LAK + Boltzmann transport with a constant mean free path gives Nb2GaC MAX phase in P63/mmc (r²SCAN geometry) (remark: the same calculation in r2SCAN missed its lab check; so anisotropic that a polycrystal's value can lie far from the mean) a 295 K Hall concentration (unsigned, from the mean Hall coefficient) of 16.3 ×10²² cm⁻³ and a Hall mobility μ_H at 295 K per nanometer of mean free path of 0.286 cm²/(V s).

rev-vdW-DF2 predicts that SiI2* on the Si-terminated RhSi(011) surface (MnP structure type, axes b < a < c) (remark: this method missed its lab check on binding energies; some starts fell apart, so it may be short-lived) has a ΔG_ads (harmonic approximation, 200 °C, 10 Pa) of -1.69 eV, a ΔG_ads (harmonic approximation, 300 °C, 10 Pa) of -1.42 eV and a ΔG_ads (harmonic approximation, 400 °C, 10 Pa) of -1.15 eV.

HSE06 on r2SCAN geometries predicts that an O atom (of a hydroxyl; neighbours Ga at 1.89 Å (which has 4 O), Zn at 1.99 Å (4 O), Zn at 2.12 Å (5 O); H at 0.981 Å; 0.98 Å from the defect) at interstitial H (charge -1; as a hydroxyl; nearest metals Ga at 2.3 Å, Zn at 2.4 Å, Zn at 2.5 Å, Zn at 2.6 Å and Zn at 2.6 Å) in amorphous multicomponent oxide with In, Ga and Zn cations in a mole ratio of 1:3:6 (remark: such values missed their lab check; a learned potential made the glass; metals trap two of the electrons, and in HSE06 such forms are almost never as stable as charge +1; includes a lasting rearrangement of the glass; the sign means little, as η is near 1) has a ¹⁷O quadrupole coupling constant (C_Q) of 5.17 MHz and a quadrupolar asymmetry of 0.91.

PBEsol ΔSCF on HSE06 geometries predicts that an O atom (bonded to 2 Si at 1.59 to 1.63 Å with an angle of 132°; 4.3 Å from the defect's centre; 0.9 Å into the amorphous SiO2 from the interface) at an O vacancy (charge -1; spin moment 1 μB; 2.7 Å into the amorphous SiO2 from the interface) in a stack of SiO2 on the Si3N4 substrate (remark: atoms' shifts narrowly missed their lab check; one small model of the interface) has a ΔE_B^initial(O 1s) vs. the same atom without the defect of -0.70 eV and a final-state (screening) contribution to the O 1s binding energy shift relative to the same atom in the defect-free structure of -0.05 eV.

r2SCAN-D4/SMD//B3LYP-D4 with no outer waters gives the ligand substitution [In(NO3)(H2O)5]²⁺ + NO3⁻ ⇄ [In(NO3)2(H2O)4]⁺ + H2O in aqueous medium (ligand, in any protonation state: nitrate) (remark: the same calculation in ωB97M-V/SMD missed its lab check; the method's mean absolute error on like measurements is 8.8 log units) a decadic logarithm of the complexation constant at 25 °C of 2.0.

r2SCAN+rVV10//rev-vdW-DF2 gives the reaction CuCl* → Cu* + Cl* on Al-terminated θ-CuAl2(001) precovered with 4.1 CH3 per nm² (slab cell with a surface area of 1.46 nm²) (remark: the same calculation in rev-vdW-DF2 missed its lab check on clean surfaces' barriers; the surface itself rearranges; an adsorbed state may be short-lived; it may split as it lands; no saddle, as the path falls straight to the products) a barrier along the proposed path, relative to the adsorbed reactant of 0.14 eV.

r2SCAN-D4//ωB97X-D3(BJ) predicts that the gas-phase dissociative ionization e⁻ + ZrEtCl2 → ZrEtCl⁺ + Cl + 2 e⁻ (remark: not checked against measurements) has a minimum energy thermochemically required for the reaction at 0 K of 11.73 eV.

rev-vdW-DF2 predicts that ZrBr4 on clean Cu(111) (non-dissociative adsorption, θ = 1.14 nm⁻²) (remark: the same calculation in r2SCAN+rVV10 missed its lab check) has an adsorption energy (negative if bound) of -1.44 eV.

ωB97M(2)//PBE0-D3(BJ) gives the gas-phase reaction AsH2(OSiMe3) → AsH + SiMe3(OH) (remark: not checked against measurements; the products need a change of spin) a ΔH‡ (298 K), one step of 216.8 kJ mol⁻¹.

PBE0-D3(BJ)//ωB97X-D3(BJ) predicts that the gas-phase dissociation S(O)H → SO + H (remark: not checked against measurements) has a bond dissociation energy at 0 K of 2.44 eV.

r2SCAN+rVV10 predicts that a free-standing (111) film of 5 cation layers cut from polar orthorhombic (Pca21) ZrO2 (polar axis c, with 3 H2O taken up on each face and 1 × (H⁺ taken off on the positive face and H⁺ added on the negative face) per 46 Å² cell) (remark: not checked against measurements) has a mean d(M–O_3c) at the P⁻ surface of 2.14 Å, a mean net atomic charge from Bader analysis for oxygen bonded to 3 cations on the face at the negative end of the polarisation of -1.33 e, a mean d(M–O_4c) at the P⁻ surface of 2.18 Å, a mean net atomic charge from Bader analysis for oxygen bonded to 4 cations on the face at the negative end of the polarisation of -1.35 e, an average M–OH bond length for OH attached to 1 metal center at the P− surface of 2.17 Å and a mean q_Bader of OH bound to 1 cation (P− surface) of -0.70 e.

r2SCAN ΔSCF on r2SCAN+rVV10 geometries predicts that a surface Ga atom (bonded to 3 O, and to O of the adsorbate; 0.1 Å below the adsorbate-free surface's top heavy atom) beside the adsorbed product of the step MoO2Cl2 → MoO2Cl* + Cl* on bare β-Ga2O3(010) (coverage 0.73 per nm²) (remark: its lab check passed, but had no case like this; the surface is metastable, as it has a lower form; the product may have lower forms) has a Ga 2p3/2 chemical shift referenced to the substrate's own Ga 2p3/2 line of -0.15 eV, an initial-state contribution to the substrate-referenced gallium 2p3/2 binding-energy shift of -0.11 eV and a screening component of the substrate-referenced gallium 2p3/2 binding-energy shift of -0.04 eV.

r2SCAN+rVV10 predicts that a free-standing (10-10) film of 6 cation layers cut from wurtzite (P63mc) AlN (at +2% biaxial strain, bare) (remark: the same calculation in HSE06 missed its lab check; the k-mesh can miss a band edge) has an ionisation energy I from bulk E_v (mean of top and bottom faces) of 6.40 eV.

LAK + Boltzmann transport with a constant mean free path predicts that Hf2Ni3Si4 in Cmce (geometry optimized at the r²SCAN level, axis convention a < c < b) (remark: the same calculation in r2SCAN missed its lab check; a component's sign depends on the scattering that is assumed; so anisotropic that a polycrystal's value can lie far from the mean) has an ordinary R_H at 295 K (H ∥ a, low-field limit, negative if electron-like) of 8.84 ×10⁻¹⁰ m³/C, an ordinary Hall coefficient R_0 at 295 K in a weak field parallel to b (negative for electron-like carriers) of 2.28 ×10⁻¹⁰ m³/C, an initial slope dρ_H/dB of the ordinary Hall resistivity at 295 K for B ∥ c (negative if electron-like) of -1.62 ×10⁻¹⁰ m³/C and a directionally averaged low-field Hall coefficient R_0 at T = 295 K of 3.17 ×10⁻¹⁰ m³/C.

rev-vdW-DF2 predicts that Ti(CH3CH(CH2)CH3)(CH3)Cl2 adsorbed on Al-terminated Al3Ti(110) (remark: this method missed its lab check) has a ΔE_f [Ti(s), CH4(g), HCl(g), H2(g) reference] of -1.32 eV.

r2SCAN+rVV10 gives HBr adsorbed on bare CoSi2(111), ending in a Si-Co-Si trilayer (coverage 0.91 per nm², reacted: split into Br (on Co and Si) and H (on Co), 1 Br-H bond opened) (remark: not checked against measurements; other products may be lower) a reactive adsorption energy E_ads vs. gas-phase adsorbate (more negative = stronger binding) of -2.00 eV.

harmonic transition-state theory on rev-vdW-DF2 gives the reaction Mo(PhEt)2* + O* → Mo(PhEt)* + cyclo[C(CH2CH3)(O)CHCHCHCHCH]* on Mo(110) precovered with 4.6 O per nm² (1.75 nm² cell, PhEt: ethylbenzene) (remark: this method missed its lab check on clean surfaces' barriers; only an estimate, as no saddle converged; may be too fast, as any rise to the separated fragments isn't counted) a log₁₀(k_1/s⁻¹), forward step, per site with θ = 1 for each adsorbed reactant, T = 200 °C of -0.7, a log₁₀(k_1/s⁻¹), forward step, per site with θ = 1 for each adsorbed reactant, T = 300 °C of 1.6 and a log₁₀(k_1/s⁻¹), forward step, per site with θ = 1 for each adsorbed reactant, T = 400 °C of 3.3.

rev-vdW-DF2 predicts that pseudomorphic Ir on Cu(111) (remark: the same calculation in r2SCAN+rVV10 missed its lab check on wetting) has a per-atom energy of deposited monolayer 1 relative to the unstrained bulk metal (negative if the film wets the substrate) of 0.48 eV, a Δγ = (E_ML/sub − E_sub − N E_bulk)/A of 1.35 J/m2, a −E_ads per atom for the first monolayer, relative to free atoms (positive = bound) of 7.23 eV and an energy per atom to bury the first monolayer beneath the top substrate layer of 0.03 eV.

HSE06 predicts that a F_i center in ordered Hf0.5Zr0.5O2 in P21 (chemically ordered alloy) (remark: a lower state may be missing; the guest may have taken a host atom's site; the host's gap may be too narrow; this method missed its lab check) has an ε(+1/-1) − E_v of 1.89 eV and an E_c − ε(+1/-1) of 3.85 eV.

r²SCAN predicts that a freestanding (110) thin film (t = 1.36 nm) of MoSi2 in I4/mmm (6 monolayers, 300 K, transport along [1-1-1]) (remark: not checked against measurements) has a ballistic-limit G/W (chemical potential shift Δμ = -0.2 eV) of 5.01 G₀/nm, a ballistic-limit G/W (chemical potential shift Δμ = -0.1 eV) of 4.75 G₀/nm, a ballistic-limit G/W (chemical potential shift Δμ = +0.1 eV) of 5.81 G₀/nm and a ballistic-limit G/W (chemical potential shift Δμ = +0.2 eV) of 6.13 G₀/nm.

rev-vdW-DF2 predicts that the band of the antisymmetric Si-Cl stretch of Cl bonded to Si (2 modes per cell) at the reacting site after the step SiHCl3(g) → SiCl3* + H* (at two bonded surface atoms (bare Si and bare Si)) on H/Si(110) (H-capped everywhere but the reacting site) (1.3 nm² per periodic cell) (remark: the product may have lower forms) has an intensity-weighted mean harmonic frequency of 536 cm-1.

a mean-field microkinetic model on r2SCAN+rVV10//rev-vdW-DF2 (worse than guessing on published processes) predicts that thermal ALD of CoSi on Co/Si-terminated CoSi(100) using the pulse sequence Co(acac)2/SiHCl3/H2 (doses: 10 Pa for 2 s then 100 Pa for 10 s then 100 Pa for 10 s, with 5 s purges, acac: acetylacetonate) (remark: this model missed its lab check; growth from the precursor alone may be false; the model has no sink for the precursor's carbon, so any that stays limits growth; some by-products' volatility is assumed; the precursor may be bound too weakly, as this method favours another spin; the slab's lower magnetic state isn't used; no growth of CoSi; that may be false, as this functional puts deposition too far uphill; not yet steady) has a net growth per cycle (GPC) of Co at 300 °C of 0.00 atoms/nm² and a net growth per cycle (GPC) of Si at 300 °C of 0.00 atoms/nm².

PBEsol (partly with r2SCAN force constants) + T-matrix and Boltzmann transport predicts that a Hf_Mg center in rock salt MgO (net charge +2 per defect, number density 1 x 10^20/cm^3, scattering by free charge carriers excluded) (remark: the same calculation in r2SCAN missed its lab check on dopants that give free carriers; the defect's scattering is probably a little low) has a mean phonon-defect scattering rate τ⁻¹ at 2 THz from the force-constant perturbation V_K alone of 0.082 ns⁻¹, a mean phonon-defect scattering rate τ⁻¹ at 3 THz from the force-constant perturbation V_K alone of 0.58 ns⁻¹, a mean phonon-defect scattering rate τ⁻¹ at 4 THz from the force-constant perturbation V_K alone of 1.9 ns⁻¹, a mean phonon-defect scattering rate τ⁻¹ at 6 THz from the force-constant perturbation V_K alone of 12 ns⁻¹, a mean phonon-defect scattering rate τ⁻¹ at 8 THz from the force-constant perturbation V_K alone of 92 ns⁻¹ and a mean phonon-defect scattering rate τ⁻¹ at 12 THz from the force-constant perturbation V_K alone of 200 ns⁻¹.

HSE06 on r2SCAN geometries gives a Zn atom (bonded to 4 O; 2.86 Å from the defect) at interstitial H (charge +1; as a hydroxyl; nearest metals Zn at 2.5 Å, In at 2.6 Å, Ga at 2.9 Å, Zn at 2.9 Å and Zn at 3.1 Å) in amorphous InGaZnO4 cooled from the melt at 3 K/ps (remark: such values missed their lab check; a learned potential made the glass; includes a lasting rearrangement of the glass; the sign means little, as η is near 1) a ⁶⁷Zn quadrupole coupling constant (C_Q) of 42.8 MHz.

r2SCAN+rVV10 predicts that Zr(OEt)4 adsorbed on hydroxylated α-Al2O3(0001), with 15.3 bridging OH per nm² (non-dissociative adsorption, θ = 0.73 nm⁻²) (remark: not checked against measurements; counts from the monomer, though the vapour can be largely dimers) has an adsorption energy (negative if bound) of -1.97 eV.

r²SCAN predicts that SrPd2P2 in I4/mmm (r²SCAN geometry) has a Sharvin conductance per unit area through the (001) plane of 0.637 ×10¹⁵ S/m², a Sharvin conductance per unit area through the (100) plane of 0.478 ×10¹⁵ S/m², a Sharvin conductance per unit area through the (110) plane of 0.483 ×10¹⁵ S/m², a Sharvin conductance per unit area through the (101) plane of 0.515 ×10¹⁵ S/m² and a Sharvin conductance per unit area through the (111) plane of 0.498 ×10¹⁵ S/m².

PBEsol gives perovskite CaTiO3 ((110) film at -2% biaxial strain, space group Pnma, pseudocubic axes a ≤ b) (remark: the same calculation in r2SCAN+rVV10 missed its lab check; r2SCAN+rVV10 missed a lab check of how strain shifts anatase's soft mode) an a-axis soft-mode frequency of 33 cm-1, a soft-mode wavenumber along b of 33 cm-1, a c-axis soft-mode frequency of 65 cm-1, a proportion of the ionic dielectric response along a arising from the soft phonon of 0.58, a b-axis soft-mode contribution normalized to the b-axis ionic dielectric constant of 0.58 and a soft-mode fraction of the ionic dielectric constant along c of 0.11.

DD-PBE0 gives interstitial H in amorphous In-Ga oxide (In:Ga = 1:2) (180-atom sample no. 4, Fermi level at the conduction band minimum, against ½H2) (remark: a learned potential made the glass; not checked against measurements) a min. E_f over sites (charge state +1) of -0.67 eV and a most-stable-site formation energy (charge -1, only hydridic H counted at -1) of 0.07 eV.

ωB97X-D3(BJ) gives gaseous SnMe(OMe)⁻ (doublet, anion of: methoxo(methyl)tin) a Sn–C distance (center to ligand) of 2.240 Å, a Sn–O distance of 2.083 Å and a C–Sn–O valence angle of 95 deg.

HSE06 on r2SCAN geometries predicts that an O atom (bonded to 2 In and 2 Zn at 1.91 to 2.18 Å) in In-Zn-O in the amorphous phase (In:Zn at. ratio 1:1) (sample 2, generated by quenching, no defect introduced) (remark: such values missed their lab check; a learned potential made the glass) has a ¹⁷O quadrupole coupling constant (C_Q) of 1.47 MHz.

HISS gives a Ge_N center in β-Si3N4 (N site type: 3 × Si at mean 1.74 Å, spin polarization 1 μB at q = 0 and 0 μB at q = -1, metastable minimum used for q = 0) (remark: one charge is never the lowest (negative U); it has rearranged away from the named sites; one vibration describes it poorly; from an extrapolated curve; such barriers missed their lab check, and real ones can be far lower) a classical electron capture barrier at charge 0 from the configuration coordinate diagram of 2.08 eV and a classical hole capture barrier at charge -1 from the configuration coordinate diagram of 1.45 eV.

transition-state theory on optB88-vdW//r2SCAN+rVV10 predicts that the reaction HfCp2Me2 → C12H15Hf* + H* (by C-H scission; HfCp2Me2 = bis(cyclopentadienyl)dimethylhafnium) at a full inhibitor layer of pyridine (bound by pyridine → pyridine*; 2.5 per nm²), less one molecule per cell, on Ru (0001), bare (1.57 nm² periodic slab, gas held at 10 Pa) (remark: not checked against measurements; with estimated vibrations) has an Arrhenius E_a of the reaction from the adsorbed state at 250 °C of 0.40 eV, a log10(k/s⁻¹) from the adsorbed state at 250 °C of 9.2, a log10 of the back-reaction rate constant in s⁻¹ at 250 °C of 3.7 and a log10 of the reaction probability per impingement at T = 250 °C of 0.0.